{"formula": "AcAlNpO6", "sg": "P312", "xc": "r2SCAN+U", "magnetic moment per atom [Bohr magnetons per atom]": 0.1}